First-principles data

r²SCAN predicts that TiCu3Au2 (P4/mmm) has an atomic volume of 14.3 Å³/atom.
r²SCAN predicts that orthorhombic ThZr<sub>3</sub>Pt<sub>4</sub> (Pmc2<sub>1</sub>, No. 26) has an atomic volume of 20.5 Å³/atom.
r²SCAN+rVV10 predicts that monoclinic GeS<sub>3</sub> (C2, No. 5) has an atomic volume of 24.2 Å³/atom.
r²SCAN predicts that tetragonal ScSi<sub>2</sub>O<sub>6</sub> (I4/mcm, No. 140) has an atomic volume of 10.2 Å³/atom.